1. c-boron nitride, B vacancy, charge -2, spin 1/2, about C3v symmetry, nucleus: N with 4 B at 1.56 to 1.59 Å, 2.44 Å from the atom with the most spin, mean of 3 alike: r²SCAN on HSE06 geometries quadrupolar coupling constant C<sub>Q</sub> for nitrogen-14 0.07 MHz, spin density integrated over the atom's Voronoi cell 0.041 electrons
2. β-silicon nitride, C incorporated on the Si sublattice, charge +1, spin 1/2, about Cs symmetry, nucleus: N with 2 Si at 1.72 to 1.73 Å, with the most spin: r²SCAN on HSE06 geometries quadrupolar coupling constant C<sub>Q</sub> for nitrogen-14 4.83 MHz, spin density integrated over the atom's Voronoi cell 0.756 electrons